With r2SCAN, we obtain for Nb2Ni3Co (R-3m, #166) a density of states within about 0.2 eV of the Fermi level of 1.480 states/eV per atom.

Calculations on Ta2Se (P4/nmm, #129) (+3% biaxial strain in the (001) plane, other dimensions held) with LDA yield a density of states within about 0.2 eV of the Fermi level of 0.505 states/eV per atom, an energy relative to the unstrained cell of 36.28 meV/atom and a mean in-plane stress, positive in tension of 10.71 GPa.

With r2SCAN, we obtain for VAg3 (Pm-3m) a density of states within about 0.2 eV of the Fermi level of 0.518 states/eV per atom, a mean Fermi velocity of 3.808 10⁵ m/s, a spin polarisation near the Fermi level of 27.74 % and a largest spin moment on one atom of 3.014 μB.

With MS-B86bl, we obtain for HfIr3 (Pm-3m) (+1.5% shear strain between [001] and [110]) a density of states within about 0.2 eV of the Fermi level of 0.661 states/eV per atom, a mean Fermi velocity of 5.119 10⁵ m/s, an energy relative to the unstrained cell of 2.461 meV/atom and a shear stress of 3.494 GPa.